orthorhombic Ti2TaWMo2Co2 [Pmm2], superlattice with 1/1 periodicity by DFT (PBEsol) -> average distance d_avg from Ta to the 14 nearest atoms 2.849 Å